1. corundum-type In2O3 in R-3c, +0.75% shear strain between [0001] and [1-100]: MACE-MPA-0 (machine-learned potential) elastic strain energy 0.140 meV atom⁻¹, tangential stress 0.451 GPa
2. vanadium selenide (V5Se4) in I4/m, no. 87, (001) biaxial strain, ε = +1.5%: PET-MAD-S 1.6 (machine-learned potential) elastic strain energy 4.561 meV atom⁻¹, average in-plane stress (σ_xx + σ_yy)/2 (tensile > 0) 3.063 GPa
3. Co3PdNi4 in C2/m, -2% biaxial strain in the (100) plane: EAM (force field) elastic strain energy 5.631 meV atom⁻¹, average in-plane stress (σ_xx + σ_yy)/2 (tensile > 0) -4.120 GPa
4. copper vanadium oxide (CuV3O8) in C2/m, no. 12, (010) biaxial strain, ε = +1%: PBEsol (remark: doubtful) elastic strain energy 0.569 meV atom⁻¹, average in-plane stress (σ_xx + σ_yy)/2 (tensile > 0) 0.735 GPa
5. monoclinic aluminium niobate, uniaxial ε_[010] = +1.6%, ε_⊥ = 0: PBEsol elastic strain energy 2.842 meV atom⁻¹, longitudinal stress in uniaxial tension (+) or compression (−) 5.244 GPa
6. cotunnite HfO2 in Pnma, +2% uniaxial strain along [010]: PET-MAD-S 1.6 (machine-learned potential) elastic strain energy 3.726 meV atom⁻¹, longitudinal stress in uniaxial tension (+) or compression (−) 5.847 GPa
7. cubic BaFeO3, +1.2% strain applied along the [001] axis: MACE-MPA-0 (machine-learned potential) elastic strain energy 0.725 meV atom⁻¹, longitudinal stress in uniaxial tension (+) or compression (−) 1.466 GPa
8. intermetallic Ti6ZnSn in P4/mmm, no. 123, -1% strain applied along the [001] axis: MACE-MPA-0 (machine-learned potential) elastic strain energy 0.206 meV atom⁻¹, longitudinal stress in uniaxial tension (+) or compression (−) -0.383 GPa
9. Ga4Al2PSb5 in P3m1, +0.75% uniaxial strain along [1-100]: SevenNet-0 (machine-learned potential) elastic strain energy 0.252 meV atom⁻¹, longitudinal stress in uniaxial tension (+) or compression (−) 0.378 GPa
10. zirconium palladium silicide (Zr3PdSi3) in C2/m, no. 12, (001) biaxial strain, ε = +1.5%: PET-OMAD-S (machine-learned potential) elastic strain energy 5.902 meV atom⁻¹, average in-plane stress (σ_xx + σ_yy)/2 (tensile > 0) 3.650 GPa
11. intermetallic Hf5Ga3 in P63/mcm, no. 193, (0001) biaxial strain, ε = -0.8%: SevenNet-0 (machine-learned potential) elastic strain energy 1.341 meV atom⁻¹, average in-plane stress (σ_xx + σ_yy)/2 (tensile > 0) -1.409 GPa
12. Sc4Au3Cu in P4/mmm, +1.5% biaxial strain in the (001) plane, other dimensions held: MACE-MPA-0 (machine-learned potential) elastic strain energy 4.770 meV atom⁻¹, average in-plane stress (σ_xx + σ_yy)/2 (tensile > 0) 2.600 GPa